Within r2SCAN+rVV10//rev-vdW-DF2, the reaction MoO2(acac)2(g) + 4 NH3(g) → Mo(s) + 4 HCN(g) + 6 CO(g) + 11 H2(g) (acac: acetylacetonate) (remark: this method missed its lab check, putting depositions too far uphill) is found to have an electronic reaction energy of 20.99 eV, a reaction free energy with each gas at 1 bar (200 °C) of 7.53 eV, a reaction free energy with each gas at 1 bar (300 °C) of 5.31 eV and a reaction free energy with each gas at 1 bar (400 °C) of 3.08 eV.
Within r2SCAN+rVV10//rev-vdW-DF2, the reaction TiCpCl3(g) + 21/4 SiH3Cl(g) → TiSi2(s) + CpH(g) + 7/4 SiHCl3(g) + 3/2 SiCl2(g) + 13/2 H2(g) (remark: this method missed its lab check, putting depositions too far uphill) is found to have an electronic reaction energy of 3.00 eV, a reaction free energy with each gas at 1 bar (200 °C) of 0.40 eV, a reaction free energy with each gas at 1 bar (300 °C) of -0.09 eV and a reaction free energy with each gas at 1 bar (400 °C) of -0.58 eV.
the reaction Rh(acac)3(g) + 3/2 CH3OH(g) → Rh(s) + 3 Hacac(g) + 3/2 HCHO(g) (Hacac: acetylacetone (enol), acac: acetylacetonate) was studied in RPBE//rev-vdW-DF2 (remark: this method missed its lab check, putting depositions too far uphill), where its electronic reaction energy equals 0.31 eV, its reaction free energy with each gas at 1 bar (200 °C) equals -1.69 eV, its reaction free energy with each gas at 1 bar (300 °C) equals -2.05 eV and its reaction free energy with each gas at 1 bar (400 °C) equals -2.40 eV.
the reaction Ru(cymene)(tmm)(g) + 4 CH3CH(CH3)OH(g) → Ru(s) + 4 CH3C(CH3)O(g) + 7 C2H4(g) (cymene: p-cymene, tmm: trimethylenemethane) was studied in optB88-vdW//rev-vdW-DF2 (remark: this method missed its lab check, putting depositions too far uphill), where its electronic reaction energy equals 4.66 eV, its reaction free energy with each gas at 1 bar (200 °C) equals -1.16 eV, its reaction free energy with each gas at 1 bar (300 °C) equals -2.22 eV and its reaction free energy with each gas at 1 bar (400 °C) equals -3.28 eV.
the reaction RhH(PF3)4(g) + AlCl3(g) + H2(g) → RhAl(s) + 4 PF3(g) + 3 HCl(g) was studied in optB88-vdW//rev-vdW-DF2 (remark: this method missed its lab check, putting depositions too far uphill), where its electronic reaction energy equals 2.97 eV, its reaction free energy with each gas at 1 bar (200 °C) equals -0.13 eV, its reaction free energy with each gas at 1 bar (300 °C) equals -0.72 eV and its reaction free energy with each gas at 1 bar (400 °C) equals -1.30 eV.
the reaction Sc(acac)3(g) + 3 [Al(CH3)2Cl]2(g) → Al3Sc(s) + 3 Al(acac)Cl2(g) + 4 CH3CCH(g) + 10 H2(g) (acac: acetylacetonate) was studied in optB88-vdW//rev-vdW-DF2 (remark: this method missed its lab check, putting depositions too far uphill), where its electronic reaction energy equals 14.14 eV, its reaction free energy with each gas at 1 bar (200 °C) equals 4.93 eV, its reaction free energy with each gas at 1 bar (300 °C) equals 3.40 eV and its reaction free energy with each gas at 1 bar (400 °C) equals 1.87 eV.
Within r2SCAN+rVV10//rev-vdW-DF2, the reaction 3 Ir(acac)(CO)2(g) + 5/2 Si2H6(g) → Ir3Si5(s) + 3 CH3C(O)CHCCH2(g) + 3/2 CO2(g) + 9/2 CO(g) + 15/2 H2(g) + 3/2 H2O(g) (acac: acetylacetonate) (remark: this method missed its lab check, putting depositions too far uphill) is found to have an electronic reaction energy of 2.17 eV, a reaction free energy with each gas at 1 bar (200 °C) of -6.54 eV, a reaction free energy with each gas at 1 bar (300 °C) of -8.16 eV and a reaction free energy with each gas at 1 bar (400 °C) of -9.79 eV.
Within r2SCAN+rVV10//rev-vdW-DF2, the reaction TaCp(CO)4(g) + 4 SiH2I2(g) → TaSi2(s) + 2 SiI4(g) + 5/2 C2H4(g) + 4 CO(g) + 3/2 H2(g) (remark: this method missed its lab check, putting depositions too far uphill) is found to have an electronic reaction energy of 2.30 eV, a reaction free energy with each gas at 1 bar (200 °C) of -0.77 eV, a reaction free energy with each gas at 1 bar (300 °C) of -1.41 eV and a reaction free energy with each gas at 1 bar (400 °C) of -2.04 eV.
the reaction of gaseous Ni(CH₂CHCH₂)₂ with 2/3 Si₃H₈(g) to give solid NiSi₂, 3 C₂H₂(g) and 14/3 H₂(g) was studied in RPBE//rev-vdW-DF2 (remark: this method missed its lab check, putting depositions too far uphill), where its electronic reaction energy equals 4.76 eV, its reaction free energy with each gas at 1 bar (200 °C) equals 0.45 eV, its reaction free energy with each gas at 1 bar (300 °C) equals -0.30 eV and its reaction free energy with each gas at 1 bar (400 °C) equals -1.07 eV.
the reaction IrCp(CO)2(g) + 10 HCOOH(g) → Ir(s) + 17 CO(g) + 15/2 H2(g) + 5 H2O(g) was studied in RPBE//rev-vdW-DF2 (remark: this method missed its lab check, putting depositions too far uphill), where its electronic reaction energy equals 14.15 eV, its reaction free energy with each gas at 1 bar (200 °C) equals -0.86 eV, its reaction free energy with each gas at 1 bar (300 °C) equals -3.47 eV and its reaction free energy with each gas at 1 bar (400 °C) equals -6.09 eV.
the reaction Ir(CH2CHCH2)3(g) + Al(C2H5)3(g) → IrAl(s) + 15/2 C2H4(g) was studied in optB88-vdW//rev-vdW-DF2 (remark: this method missed its lab check, putting depositions too far uphill), where its electronic reaction energy equals 0.58 eV, its reaction free energy with each gas at 1 bar (200 °C) equals -3.70 eV, its reaction free energy with each gas at 1 bar (300 °C) equals -4.52 eV and its reaction free energy with each gas at 1 bar (400 °C) equals -5.32 eV.
Within RPBE//rev-vdW-DF2, the reaction Co(CO)3(NO)(g) + 2/3 Si3H8(g) → CoSi2(s) + 3 CO(g) + 8/3 H2(g) + NO(g) (remark: this method missed its lab check, putting depositions too far uphill) is found to have an electronic reaction energy of 2.13 eV, a reaction free energy with each gas at 1 bar (200 °C) of -1.01 eV, a reaction free energy with each gas at 1 bar (300 °C) of -1.60 eV and a reaction free energy with each gas at 1 bar (400 °C) of -2.19 eV.